{"compound": "orthorhombic FeSe2 (100)", "system": "4.7 Å thick", "method": "PBE", "remark": "doubtful: it includes the strain energy of another functional's geometry", "surface energy γ [J/m^2]": 1.79}
{"compound": "trigonal MgZn3O4 (11-20)", "space_group": "P3m1", "system": "4.9 Å thick", "method": "PBE+D3(BJ)", "remark": "doubtful: it includes the strain energy of another functional's geometry", "surface energy γ [J/m^2]": 1.56}
{"compound": "orthorhombic Si3CGe2 (100)", "space_group": "Imm2", "system": "7.3 Å thick", "method": "LDA", "remark": "doubtful: it includes the strain energy of another functional's geometry", "surface energy γ [J/m^2]": 1.28}
{"compound": "TaAsP", "space_group": "C2/m", "system": "(100) surface, 15.9 Å film", "method": "PBEsol", "surface energy γ [J/m^2]": 1.83}